Calculated properties

* h-yttrium indate, Pb$_\text{Y}$ defect (site 2 of 2), 1/6 substitution: HLE17 total magnetic moment per cell 1.011 μB, maximum site-projected spin moment 0.237 μB